Calculated properties

Crystal & Symmetry & Case & Theory & Result \\
\hline
AlInO$_6$Zn$_3$ & R3m, #160 & - & PBEsol & lattice parameter a 3.299 Å; lattice constant c 41.71 Å; mass per unit volume 5.500 g/cm3; mean nearest-neighbour distance 1.976 Å \\
GeO$_6$Si$_2$ & C222, #21 & +1.6% isotropic strain within the (001) plane & HSE06@PBE & theoretical minimum direct band gap 6.640 eV \\
MgZn2S3 & P3m1 & +3% biaxial strain in the (0001) plane & PET-OMAD-S+D3(BJ) (machine-learned potential) & lowest ω$_{opt}$(Γ) (< 0 if imaginary) 60.37 cm⁻¹ \\
O$_6$RuSr$_2$Ta & P4/mmm, #123 & +2.25% [110] uniaxial strain & PBEsol & magnetic moment per atom 0.10 μ_B/atom \\
WZrS3Se & P3m1 & at 4 GPa & rev-vdW-DF2 & volume per atom 19.2 A^3/atom \\
ordered YSc$_{0.5}$In$_{1.5}$N$_3$ & C2, #5 & +1.6% [001] uniaxial strain & HSEsol & theoretical minimum direct band gap 2.248 eV \\
GeSiO4 & Cmmm & +3% shear strain between [010] and [100] & LDA & theoretical minimum direct band gap 3.247 eV \\
Cs$_2$I$_6$W & Fm$\bar{3}$m, #225 & - & MACE-MPA-0 (machine-learned potential) & volume per atom 46.8 A^3/atom \\